DFT results

With r2SCAN ΔSCF on r2SCAN+rVV10 geometries, we obtain for an N atom (in C10H25HfN2O; bonded to 2 C and Hf; one of 2 alike) of the adsorbed product of the step O-Hf(NEtMe)3* + tBuOH → O-Hf(NEtMe)2(OtBu)* + HNEtMe (earlier: Hf(NEtMe)4 binds at O-H and loses NEtMe as HNEtMe) on (101) surface of α-cristobalite SiO₂ with a single-silanol density of 4.9 nm⁻² (surface concentration Γ = 0.61 nm⁻²) (remark: not checked against measurements; the product may have lower forms) a N 1s core-level shift relative to N bonded to 2 C and one Hf in gas-phase Hf(NEtMe)4 of -0.14 eV, an initial-state N 1s binding energy shift with respect to N bound to 2 C and Hf in gaseous TEMAH of 0.32 eV and a final-state component of ΔBE(N 1s) vs. N bound to 2 C and Hf in Hf(NEtMe)4(g) of -0.46 eV.